First-principles data

r2SCAN meta-GGA predicts that Rh7Yb4As6 (space group Im-3m, #229) has a calculated band gap of 0.0 eV.